Computed values

Formula  Symmetry  System  Theory  Result
VCl3  -  2D sheet, biaxial in-plane strain ε = -1.2%  SevenNet-0 (machine-learned potential)  energy relative to the unstrained cell 0.781 meV/atom; mean in-plane stress, positive in tension -0.271 N/m
CoPt2Ni  #47  ε_biax = +3% in the (100) plane, all other strains zero  PET-OMat-S (machine-learned potential)  energy relative to the unstrained cell 32.04 meV/atom; mean in-plane stress, positive in tension 12.09 GPa
ferroelectric LiTaO3  -  +2.4% isotropic strain within the (0001) plane  SevenNet-l3i5+D3(BJ) (machine-learned potential)  energy relative to the unstrained cell 8.325 meV/atom; mean in-plane stress, positive in tension 5.102 GPa
BaSrHf2O6  #123  under +6.75% shear between [001] and [110]  SevenNet-l3i5 (machine-learned potential)  energy relative to the unstrained cell 17.08 meV/atom; shear stress 5.615 GPa
Hg3Zn5S8  #156  ε_biax = +3% in the (0001) plane, all other strains zero  Stillinger-Weber (force field)  energy relative to the unstrained cell 23.66 meV/atom; mean in-plane stress, positive in tension 5.513 GPa
Sn2SeTe  -  2D sheet, biaxial in-plane strain ε = +3%  GGA-PBEsol  energy relative to the unstrained cell 18.85 meV/atom; mean in-plane stress, positive in tension 1.970 N/m
Co3NiSi8  R-3m  -1% biaxial strain in the (10-10) plane  PET-OMat-S (machine-learned potential)  energy relative to the unstrained cell 2.165 meV/atom; mean in-plane stress, positive in tension -2.720 GPa
Ta2VMoP4  #6  +2% [010] uniaxial strain  PET-OMAD-S (machine-learned potential)  energy relative to the unstrained cell 3.348 meV/atom; uniaxial stress, positive in tension 3.604 GPa
SrGaAl2Si  P-3m1  -2% uniaxial strain along [1-100]  PET-MAD-S 1.6 (machine-learned potential)  energy relative to the unstrained cell 2.144 meV/atom; uniaxial stress, positive in tension -1.418 GPa
SnSiO4  Cmmm  +2.25% shear strain between [001] and [010]  MACE-MPA-0 (machine-learned potential)  energy relative to the unstrained cell 1.369 meV/atom; shear stress 1.907 GPa
KLaZr2O6  #51  +1.5% isotropic strain within the (001) plane  GGA-PBE  energy relative to the unstrained cell 4.941 meV/atom; mean in-plane stress, positive in tension 3.885 GPa
In3GaSe4  #121  +1.5% [001] uniaxial strain  TPSS  energy relative to the unstrained cell 1.107 meV/atom; uniaxial stress, positive in tension 1.019 GPa